DFT results

compound & symmetry & system & theory & remark & result \\
\hline
FeB-type HfSi & Pnma & -2% uniaxial strain along [100] & MACE-MPA-0 (machine-learned potential) & - & strain energy E$_s$ 4.325 meV atom⁻¹; longitudinal stress in uniaxial tension (+) or compression (−) -4.019 GPa \\
WMoS$_4$ & - & atomically thin sheet, +1% in-plane uniaxial strain perpendicular to the shortest lattice vector & Stillinger-Weber (force field) & - & strain energy E$_s$ 0.955 meV atom⁻¹; uniaxial stress as force per unit width (positive for tension) 1.081 N/m \\
tetragonal Al$_2$AsSb & P$\bar{4}$m2, tetragonal & +1% biaxial strain parallel to (001) & MACE-MPA-0 (machine-learned potential) & - & strain energy E$_s$ 1.217 meV atom⁻¹; mean biaxial stress (tension positive) 0.731 GPa \\
TiSnSe$_4$ & - & atomically thin sheet, under an in-plane biaxial strain of +2% & PBE & - & strain energy E$_s$ 6.003 meV atom⁻¹; average in-plane stress σ$_{2D}$ (+ tensile, − compressive) 1.315 N/m \\
monoclinic Ge$_9$C & Cm, monoclinic & +3% biaxial strain parallel to (010) & PET-MAD-S 1.6 (machine-learned potential) & - & strain energy E$_s$ 17.99 meV atom⁻¹; mean biaxial stress (tension positive) 4.513 GPa \\
hexagonal close-packed Ni & - & +1.6% strain applied along the [1$\bar{1}$00] axis & MEAM (force field) & - & strain energy E$_s$ 2.253 meV atom⁻¹; longitudinal stress in uniaxial tension (+) or compression (−) 4.089 GPa \\
cubic ZnCd$_3$O$_4$ & P$\bar{4}$3m, cubic & +0.75% strain applied along the [001] axis & r2SCAN & - & strain energy E$_s$ 0.060 meV atom⁻¹; longitudinal stress in uniaxial tension (+) or compression (−) 0.184 GPa \\
orthorhombic BaSrTi$_2$O$_6$ & Amm2, orthorhombic & +1.5% biaxial strain parallel to (001) & PBE & - & strain energy E$_s$ 5.238 meV atom⁻¹; mean biaxial stress (tension positive) 4.474 GPa \\
orthorhombic MgAg$_2$ & Immm, orthorhombic & -2.25% strain applied along the [001] axis & EAM (force field) & doubtful: it relaxed to a cell whose proportions differ from the given one's by over 8% & strain energy E$_s$ 0.768 meV atom⁻¹; longitudinal stress in uniaxial tension (+) or compression (−) -0.654 GPa \\
orthorhombic WMoSe$_4$ & Pmma, orthorhombic & +3% biaxial strain parallel to (100) & GFN1-xTB (tight binding) & - & strain energy E$_s$ 18.29 meV atom⁻¹; mean biaxial stress (tension positive) 4.794 GPa \\
monoclinic In$_2$GaAlO$_6$ & Cm, monoclinic & -2% strain applied along the [010] axis & MACE-MPA-0+D3(BJ) (machine-learned potential) & - & strain energy E$_s$ 3.213 meV atom⁻¹; longitudinal stress in uniaxial tension (+) or compression (−) -4.486 GPa \\
rhombohedral KO$_3$Br & R3m, rhombohedral & -2% biaxial strain parallel to (0001) & CHGNet 0.3.0 (machine-learned potential) & - & strain energy E$_s$ 1.360 meV atom⁻¹; mean biaxial stress (tension positive) -0.643 GPa \\
orthorhombic W$_3$GeSi$_5$ & Fmm2, orthorhombic & +1.5% biaxial strain parallel to (001) & PET-MAD-S 1.6 (machine-learned potential) & - & strain energy E$_s$ 7.963 meV atom⁻¹; mean biaxial stress (tension positive) 6.044 GPa \\
trigonal W$_4$SSe$_7$ & P3m1, trigonal & -1.2% biaxial strain parallel to (0001) & GFN1-xTB (tight binding) & - & strain energy E$_s$ 3.508 meV atom⁻¹; mean biaxial stress (tension positive) -2.586 GPa \\
CaZnCl$_4$ & - & atomically thin sheet, under an in-plane biaxial strain of +1.5% & PET-OMat-S (machine-learned potential) & - & strain energy E$_s$ 2.301 meV atom⁻¹; average in-plane stress σ$_{2D}$ (+ tensile, − compressive) 0.556 N/m \\
orthorhombic TiTaCo$_2$Si$_2$ & Pmn2$_1$, orthorhombic & +1.5% strain along the [001] axis, no transverse cell relaxation & MACE-MPA-0 (machine-learned potential) & - & strain energy E$_s$ 3.219 meV atom⁻¹; longitudinal stress in uniaxial tension (+) or compression (−) 5.167 GPa \\
Rh2O3 & R-3c & -0.75% biaxial strain in the (10-10) plane & MACE-MPA-0+D3(BJ) (machine-learned potential) & - & strain energy E$_s$ 1.145 meV atom⁻¹; mean biaxial stress (tension positive) -2.240 GPa \\
monoclinic SnGeSi$_4$O$_{12}$ & C2, monoclinic & +2% equibiaxial strain in (001), other strain components zero & PBE & - & strain energy E$_s$ 2.428 meV atom⁻¹; mean biaxial stress (tension positive) 1.711 GPa \\
trigonal HfZrSnS$_6$ & P3m1, trigonal & +2% biaxial strain parallel to (0001) & PBE+D3(BJ) & - & strain energy E$_s$ 8.009 meV atom⁻¹; mean biaxial stress (tension positive) 2.999 GPa \\
C15 TaCo2 & Fd-3m & +1.2% uniaxial strain along [001] & CHGNet 0.3.0 (machine-learned potential) & - & strain energy E$_s$ 0.580 meV atom⁻¹; longitudinal stress in uniaxial tension (+) or compression (−) 1.226 GPa \\
PdCs2I6 & I4/mmm & +1% isotropic strain within the (001) plane & WC & - & strain energy E$_s$ 0.721 meV atom⁻¹; mean biaxial stress (tension positive) 0.318 GPa \\
monoclinic RuCo$_2$NiSi$_8$ & P2/m, monoclinic & -3.6% biaxial strain parallel to (100) & SevenNet-l3i5 (machine-learned potential) & - & strain energy E$_s$ 14.25 meV atom⁻¹; mean biaxial stress (tension positive) -4.120 GPa \\
Mg5In & P-62m & +0.8% biaxial strain in the (0001) plane & PET-MAD-S 1.6 (machine-learned potential) & - & strain energy E$_s$ 0.565 meV atom⁻¹; mean biaxial stress (tension positive) 0.507 GPa \\
Ni3Cu & I4/mmm & +1.5% uniaxial strain along [110] & SevenNet-l3i5 (machine-learned potential) & - & strain energy E$_s$ 1.505 meV atom⁻¹; longitudinal stress in uniaxial tension (+) or compression (−) 2.841 GPa \\